Q: What does rSCAN give for HfSn2S6 (C2/m) (at a pressure of 1.5 GPa)?
A: The calculated Eg^dir is 1.134 eV.